Computed values

Crystal & Case & Theory & Remark & ion-clamped dielectric constant in the a direction & Optical dielectric constant along the b axis & Electronic (ion-clamped) permittivity along c \\
\hline
Er-doped rutile TiO$_2$ with 1 Er replacing Ti and 1 interstitial H per 16 formula units & lowest-energy arrangement identified, zero stress, space group P1, ideal rutile cell setting with a ≤ b & DFT-LDA & the same calculation in PBEsol on the r2SCAN+rVV10 structure missed its lab check; the rutile cell can't hold a distortion that may lower it & 6.95 & 6.99 & 8.16 \\
Pb-doped BaTiO$_3$ perovskite (1 Pb replacing Ba per 8 f.u.) & space group R3m, zero stress, pseudocubic axes with a ≤ b ≤ c & DFT (PBEsol) & the same calculation in PBEsol on the r2SCAN+rVV10 structure missed its lab check & 6.19 & 6.19 & 6.19 \\
perovskite KTaO3 with 1 Na for K in 8 formula units & stress-free, space group Pm-3m, pseudocubic axes a ≤ b ≤ c & DFT-LDA & the same calculation in PBEsol on the r2SCAN+rVV10 structure missed its lab check & 5.44 & 5.44 & 5.44 \\
anatase TiO2 with 1 Sc for Ti and 1 P for Ti in 16 formula units & lowest arrangement found, stress-free, space group P1, the ideal anatase cell's axes a ≤ b & PBEsol on r²SCAN+rVV10 geometries & this method missed its lab check & 6.57 & 6.07 & 5.67 \\
8-formula-unit CaTiO$_3$ perovskite supercell with 4 Bi substituted for Ca and 4 Sc for Ti & unstressed Cc phase, one quasi-random configuration, a ≤ b ≤ c in the pseudocubic frame & DFT (PBEsol) & the same calculation in PBEsol on the r2SCAN+rVV10 structure missed its lab check & 5.85 & 5.85 & 5.82 \\
C-doped BaTiO$_3$ perovskite (1 C replacing Ti per 8 f.u.) & space group R3m, zero stress, pseudocubic axes with a ≤ b ≤ c & DFT (PBEsol) & the same calculation in PBEsol on the r2SCAN+rVV10 structure missed its lab check; functionals give different forms of the perovskite cell & 5.40 & 5.40 & 5.40 \\
anatase TiO$_2$:In,H (1 In replacing Ti, 1 interstitial H, 16-formula-unit cell) & most stable configuration found, fully relaxed, Pm symmetry, ideal anatase axes, a ≤ b & PBEsol on r²SCAN+rVV10 geometries & this method missed its lab check & 6.68 & 6.35 & 6.03 \\
perovskite-phase SrHfO$_3$ with 1 zinc substituted for hafnium and 1 oxygen vacancy for every 8 formula units & most stable configuration found, fully relaxed, P1 symmetry, pseudocubic a ≤ b ≤ c & PBEsol on r²SCAN+rVV10 geometries & this method missed its lab check & 4.37 & 4.40 & 4.42 \\
perovskite-phase BaZrO$_3$ with 2 tantalum substituted for zirconium and 1 barium vacancy for every 8 formula units & lowest-energy configuration found, zero stress, space group R$\bar{3}$m, pseudocubic axes with a ≤ b ≤ c & PBEsol on r²SCAN+rVV10 geometries & this method missed its lab check & 4.97 & 4.97 & 4.97 \\
Ruddlesden-Popper Sr4Ti3O10 with 2 Zr for Ti in 2 formula units & lowest arrangement found, stress-free, space group P21/c, the ideal Ruddlesden-Popper cell's axes a ≤ b & PBEsol on r²SCAN+rVV10 geometries & this method missed its lab check; the Ruddlesden-Popper cell can't hold tilts that may lower it & 5.22 & 5.22 & 5.10 \\
periodic anatase TiO$_2$/ZrO$_2$ (100) heterostructure & 3/1 period, free-standing, P21/m, a, b, c of the ideal anatase parent cell & DFT-LDA & the same calculation in PBEsol on the r2SCAN+rVV10 structure missed its lab check & 6.29 & 6.17 & 5.72 \\
superlattice built from repeated rutile TiO$_2$/GeO$_2$ (101) bilayers & layer thicknesses of 1 and 3 cation planes, stress-free P21/c structure, axes labeled as in ideal rutile & DFT (PBEsol) & the same calculation in PBEsol on the r2SCAN+rVV10 structure missed its lab check & 5.12 & 5.14 & 5.56 \\